First-principles data

At the r2SCAN level, the (111) face of tetragonal TiGaAl2 (No. 123) shows a surface energy of 0.9 J/m².
According to r2SCAN+rVV10, the (100) face of monoclinic CsAsOF4 (No. 14) has a surface energy of 0.2 J/m².
According to r2SCAN, the (100) face of cubic CdPo (No. 216) has a surface energy of 0.2 J/m².
According to r2SCAN, the (120) surface of ZnAlON (Pmc21) has a surface energy of 1.9 J/m².